{"compound": "Pca2_1 HfO2 (111) slab in vacuum (5 cation layers)", "system": "polar axis [001], adsorbed species: OH⁻ (positive face) and H⁺ (negative face), 1 each per 45 Å²", "method": "r²SCAN+rVV10", "remark": "not checked against measurements", "mean Bader charge of the cations in cation layer 1 from the face the polarization points toward [e]": 2.64, "mean Bader charge of the cations in cation layer 2 from the face the polarization points toward [e]": 2.66, "mean Bader charge of the cations in cation layer 3 from the face the polarization points toward [e]": 2.67, "mean Bader charge of the cations in cation layer 4 from the face the polarization points toward [e]": 2.67, "mean Bader charge of the cations in cation layer 5 from the face the polarization points toward [e]": 2.64}
{"compound": "one Mg atom on free-standing monolayer h-BN with a six-atom hole (one ring)", "method": "r²SCAN+rVV10", "remark": "not checked against measurements; the atom falls into the opening, which then holds it; leaving the opening costs more", "energy barrier for passing through the monolayer from the landing site [eV]": 0.00}
{"compound": "gas-phase dissociative ionization e⁻ + InCl2(NEtMe) → InCl(NEtMe) + Cl⁺ + 2 e⁻", "method": "ωB97M-V//ωB97X-D3(BJ)", "remark": "not checked against measurements", "0 K thermochemical threshold energy [eV]": 16.73}
{"compound": "hydroxylated (101) surface of α-cristobalite SiO2, 4.9 OH nm⁻², all single silanols", "system": "reaction O-Hf(C5H5)(NMe2)2* + OH → O-Hf(C5H5)(NMe2)(OH)* + NMe2 (ligand's substitution by a radical; following O-H* + HfCp(NMe2)3 → O-Hf(C5H5)(NMe2)2* + HNMe2; the grafted Hf is bonded to one O of the surface), periodic surface cell, 1.63 nm²", "method": "ωB97M-V//r²SCAN+rVV10", "remark": "not checked against measurements", "reaction energy with both reactants and products at infinite separation [eV]": -1.64}
{"compound": "free-standing (110) film of 5 cation layers cut from zinc blende (F-43m) ZnO", "system": "Miller indices referred to a 4.5 × 4.5 × 4.5 Å cell, clean surface", "method": "r²SCAN on r²SCAN+rVV10 geometries", "remark": "not checked against measurements", "surface energy (mean of both faces) [J/m²]": 1.16, "energy difference ΔE relative to the bulk P63mc wurtzite polymorph [meV per cation]": 441.0, "energy of the crystal that it was cut from relative to the bulk wurtzite (P63mc) phase [meV per cation]": 17.6, "magnitude of the vacuum-level offset between the two faces [eV]": 0.00}
{"compound": "2L α-In2Se3 (tetrahedral sides outward, AbBcA/BaCcB → AbBcA/CbAaC sliding)", "system": "anion sites in capitals, lowest plane first, at a biaxial strain of -2%", "method": "rev-vdW-DF2", "remark": "the same calculation in r2SCAN+rVV10 missed its lab check; a layer's own planes slip at some shifts, so it may keep its form only by symmetry; sensitive to the choice of valence shells", "shear domain-wall width w from the Frenkel-Kontorova (FK) model [nm]": 3.36}
{"compound": "surface reaction CH3NH(ads) → CH2NH(ads) + H(ads) on ScSi(010) with mixed Sc/Si termination (c < a < b)", "method": "harmonic transition-state theory on r²SCAN+rVV10//rev-vdW-DF2", "remark": "the same calculation in rev-vdW-DF2 missed its lab check on barriers", "200 °C forward rate constant, log10(k/s⁻¹)": -0.4, "300 °C forward rate constant, log10(k/s⁻¹)": 1.9, "400 °C forward rate constant, log10(k/s⁻¹)": 3.5, "log10 k_b (s⁻¹ per site, unit coverages) at 300 °C": 6.0}
{"compound": "aqueous cleavage of the Si-O bond of SiF3-OPO(OH)2 (a cluster model of phosphosilicate glass) by F⁻", "system": "associative pathway, 3 additional explicit waters, etchant concentration 1 mol/L", "method": "LC-ωPBE-D3(BJ)/SMD//B3LYP-D4", "remark": "this method missed its lab check", "ΔG‡(25 °C, largest rise from reactants or any earlier minimum, incl. off-path) [kJ mol⁻¹]": 36.8, "log10(k_Eyring/s⁻¹) per bond at 25 °C with 1 mol/L etchant": 6.3}
{"compound": "gaseous MoMeF3", "system": "name: trifluoro(methyl)molybdenum", "method": "B2GP-PLYP-D3(BJ)//ωB97X-D3(BJ)", "remark": "not checked against measurements", "ionization energy without geometry relaxation [eV]": 9.10, "adiabatic ionization potential [eV]": 8.74, "electron affinity (vertical) [eV]": 0.16, "EA_ad [eV]": 1.29, "VDE of the anion [eV]": 2.32}
{"compound": "beta-silicon nitride", "system": "In hopping between interstitial positions, path: the lowest for long-range travel along one line, charge +1", "method": "r²SCAN", "remark": "not checked against measurements", "E_m(ΔV/V_0 = -1.5%, hydrostatic strain) [eV]": 0.047, "E_m(ΔV/V_0 = +1.5%, hydrostatic strain) [eV]": 0.047, "hopping barrier for (001) biaxial strain of -2% [eV]": 0.058, "hopping barrier for (001) biaxial strain of +2% [eV]": 0.037, "E_m under [100] uniaxial stress at -1% strain [eV]": 0.049, "E_m under [100] uniaxial stress at +1% strain [eV]": 0.045}
{"compound": "clean (110) surface of molybdenum", "system": "reaction Hf(NMe2)4 → C8H23HfN4* + H* (by C-H scission; Hf(NMe2)4 = tetrakis(dimethylamido)hafnium) at a full inhibitor layer of acetic acid (bound by AcOH → C2H3O* + O* + ½ H2; 3.9 per nm²), less one molecule per cell,, 1.54 nm² periodic slab, gas held at 10 Pa", "method": "transition-state theory on rev-vdW-DF2//r²SCAN+rVV10", "remark": "not checked against measurements; an unconfirmed saddle; assumes that the H is carried off; with estimated vibrations", "log10 of the site-normalized net reaction rate in s⁻¹ at 150 °C, with competing channels neglected": 4.1, "log10 of the site-normalized net reaction rate in s⁻¹ at 250 °C, with competing channels neglected": 4.0, "log10 of the site-normalized net reaction rate in s⁻¹ at 350 °C, with competing channels neglected": 3.0}
{"compound": "MoSi2 (molybdenum disilicide)", "space_group": "I4/mmm", "system": "Ge_Si", "method": "r²SCAN", "Ω_rel (supercell size: 225 sites) [Å^3]": 2.5, "shortest defect–Si distance [angstrom]": 2.61, "QTAIM charge of the Ge defect atom [e]": -0.20}
{"compound": "CoSi2 (cobalt disilicide)", "space_group": "Fm-3m", "system": "self-supporting film (orientation (111), thickness 1.23 nm), 12 atomic layers thick, terminated on each side by Si 0.77 Å above the next Co plane before relaxation, ordered top-side O adsorption at 8.2×10¹⁴ atoms/cm², [10-1] transport at 300 K", "method": "PBEsol on rescaled r²SCAN geometries", "remark": "not checked against measurements", "width-normalised Sharvin conductance G_Sh/W [G₀/nm]": 12.9, "conductance per unit cross-section in the ballistic limit [×10¹⁵ S/m²]": 0.815, "ballistic conductance per area normalized to the bulk value": 1.01, "electrical conductivity normalized to the bulk value for the same constant relaxation time": 0.726, "ballistic conductance relative to the clean film along the same crystal direction": 0.954}
{"compound": "c-indium oxide", "system": "Cr_In, charge +1, spin 1, on the In site with 6 O at a mean 2.19 Å, about C2 symmetry, nucleus: In with 6 O at 2.16 to 2.30 Å, 3.35 Å from the atom with the most spin, mean of 2 alike", "method": "r²SCAN on HSE06 geometries", "e²Qq/h of ¹¹⁵In [MHz]": 186, "net unpaired spin inside the atomic Voronoi polyhedron [electrons]": 0.005}
{"compound": "an N dangling bond (backed by two Si) with added H near the interface of SiO2 on Si3N4", "system": "3.7 Å into the amorphous Si3N4 from interface 2", "method": "r²SCAN", "remark": "one site in one model; this method missed its lab check", "d(N-H), q = 0 [angstrom]": 1.008, "harmonic wavenumber of the N-H stretching vibration for charge state 0 [cm-1]": 3571, "anharmonic ν(N-H), q = 0 [cm-1]": 3414, "harmonic N-D stretch wavenumber at charge state 0 [cm-1]": 2609, "anharmonic N-deuterium stretching vibrational frequency in the 0 charge state [cm-1]": 2525}
{"compound": "a rearranged form of bare β-Ga2O3(010), after adsorbing 5.1 HCl per nm²", "system": "1.37 nm² cell", "method": "r²SCAN+rVV10", "remark": "a rebuilt layer, which a real surface needn't reach; from a provisional projection", "mean Cl-Ga ICOHP for added Cl bonded to 1 Ga [eV]": -6.58, "mean ICOBI per Cl–Ga bond, added Cl with 1 Ga neighbours": 0.82}
{"compound": "R3m InGaZnO4 with 11.1% of the In atoms replaced by Nb (1.4×10²¹ cm⁻³)", "system": "host crystal with unmixed Ga and Zn layers at its undoped r2SCAN lattice constants, regularly spaced neutral dopants on sites with mirror symmetry only, without spin-orbit effects", "method": "HSE06 on r²SCAN geometries", "remark": "not checked against measurements; another form is close in energy, and other methods may prefer it", "band velocity at E_F normalised to the undoped value after correction for band folding by the dopant array": 0.92, "unfolded spectral weight at the Fermi level [%]": 90, "Nb contribution to the band at the Fermi level [%]": 5.5, "projected weight of the undoped band on the atom to be replaced, at the Fermi surface [%]": 2.9}
{"compound": "O* on Ru(0001) at an acac* precoverage of 2.5 nm⁻²", "system": "1.59 nm² cell, acac: acetylacetonate", "method": "optB88-vdW//rev-vdW-DF2", "remark": "the same calculation in rev-vdW-DF2 missed its lab check on clean surfaces; the clean surface's cell may differ in width", "E_ads − E_ads(clean surface), positive if weaker [eV]": -0.01}
{"compound": "amorphous OsSi", "system": "melt-quenched", "method": "GGA-PBEsol", "remark": "not fully relaxed; a learned potential made the glass", "minimum Os–Os interatomic distance [angstrom]": 2.37, "separation of the closest Os–Si pair [angstrom]": 2.27, "minimum Si–Si interatomic distance [angstrom]": 2.35}
{"compound": "one Sb atom on a free-standing 1H-MoSe2 monolayer with a top-bottom Se vacancy pair at the closest possible separation", "method": "r²SCAN+rVV10", "remark": "not checked against measurements; leaving the opening costs more", "energy barrier for passing through the monolayer from the landing site [eV]": 2.10}
{"compound": "Rh5Si3", "space_group": "Pbam", "system": "r2SCAN-optimized geometry with lattice parameters c < a < b", "method": "r²SCAN with spin–orbit coupling + Boltzmann transport with a constant relaxation time", "remark": "the same calculation in r2SCAN missed its lab check on Hall coefficients for a constant mean free path", "ordinary low-field Hall coefficient R_H for B ∥ a at 295 K (negative for electrons) [×10⁻¹⁰ m³/C]": 1.46, "normal Hall coefficient at 295 K (low field along b, negative for n-type conduction) [×10⁻¹⁰ m³/C]": 1.64, "normal Hall coefficient at 295 K in a weak magnetic field parallel to c (negative for n-type conduction) [×10⁻¹⁰ m³/C]": -0.449, "low-field ordinary Hall constant at 295 K, averaged over field directions (positive if hole-like) [×10⁻¹⁰ m³/C]": 0.883}
{"compound": "bare Si(100), with buckled dimers (p(2×2))", "system": "O atom (in ClMoO2; bonded to Mo) of the adsorbed product of the step MoO2Cl2 → MoO2Cl* + Cl*, coverage 0.85 per nm²", "method": "r²SCAN ΔSCF on r²SCAN+rVV10 geometries", "remark": "its lab check passed, but had no case like this; the product may have lower forms; less sure, as electrons probably drifted into a level that the hole pulls down", "binding energy E_b of the oxygen 1s level with respect to the vacuum level of the surface without adsorbates (calibrated to one measured line) [eV]": 535.78}
{"compound": "one H substituting for O in amorphous In-Ga-Zn oxide (In:Ga:Zn = 1:3:2)", "system": "defect charge 0, H bridging Zn and Ga at 1.60 and 1.95 Å respectively, H to nearest O 2.46 Å", "method": "r²SCAN", "remark": "a learned potential made the glass", "Bader atomic charge of H [e]": -0.46}
{"compound": "fcc iridium", "space_group": "Fm-3m", "system": "F_i, ground-state configuration along the migration path", "method": "RPBE", "remark": "the same calculation in PBEsol missed its lab check", "triply degenerate eigenvalue of the elastic dipole tensor (> 0 for dilatation of the crystal) [eV]": 31.4}